At the DFT-r2SCAN level, an O atom (bonded to 3 In; 2.66 Å from the defect) at interstitial H (charge +1; as a hydroxyl; nearest metals In at 2.6 Å, In at 2.7 Å, In at 2.7 Å, Zn at 2.7 Å and Zn at 3.6 Å) in a-InGaZnO4 (low density, 5.24 g/cc) (remark: not checked against measurements; a learned potential made the glass; without the cell's charged background, about 0.2 eV higher per unit of positive charge; with the core hole its sign may differ) shows an initial-state contribution to the O 1s binding energy shift from the average over O atoms in the defect-free film of -0.08 eV and an initial-state O 1s core-level shift (CLS) from the same atom's binding energy in the pristine structure of 0.12 eV.